Computed values

- MgCrFe4O8 (Imm2): PBE+U volume 11.3 Å³/atom
- ordered In₀.₅Ga₀.₂₅Al₀.₂₅P (Cm, no. 8), on the lattice of In2GaAlAs4: r2SCAN meta-GGA mean distance to the nearest neighbour 2.497 Å, mean distance from the P site to its 4 nearest neighbours 2.551 Å